| crystal | case | theory | intra-adsorbate Rh–N bond length [Å] | intra-adsorbate Rh–C bond length [Å] | intra-adsorbate C–O bond length [Å] |
|---|---|---|---|---|---|
| Rh(Me-amd)(CO) adsorbed on Al/Rh-terminated RhAl(110) | Me-amd: N,N'-dimethylacetamidinate | rev-vdW-DF2 | 2.13 | 1.93 | 1.18 |